Simulation summary

At the DFT-PBEsol level, La2CoO4 (space group I4/mmm, #139) (+1.2% equibiaxial strain in (001)) shows a strain component in the direction normal to (001) of -0.970 %.
At the DFT-PBEsol level, K2TaNbO6 (space group P4/mmm, #123) (+2% equibiaxial strain in (001)) shows a strain component in the direction normal to (001) of -0.662 %.
According to DFT-PBEsol, rutile RuO2 (-2.4% equibiaxial strain in (001)) has a strain component in the direction normal to (001) of 1.766 %.
At the DFT-PBE level, tetragonal zircon BiVO4 (space group I41/amd) (-1.2% biaxial strain in the (001) plane) shows a strain component in the direction normal to (001) of 0.795 %.
At the DFT-r2SCAN level, KSrZrNbO6 (space group P4/nmm, #129) (+2.25% equibiaxial strain in (001)) shows a strain component in the direction normal to (001) of -0.922 %.
According to DFT-PBEsol, Zr3GeO8 (space group I-42m, #121) (+1.6% equibiaxial strain in (001)) has a strain component in the direction normal to (001) of -1.041 %.
According to DFT-PBE, L10 PtZn (space group P4/mmm, #123) (+1% equibiaxial strain in (001)) has a strain component in the direction normal to (001) of -1.437 %.
At the DFT-PBE level, Fe2Co3Pt3 (space group P-4m2, #115) (-0.8% equibiaxial strain in (001)) shows a strain component in the direction normal to (001) of 0.901 %.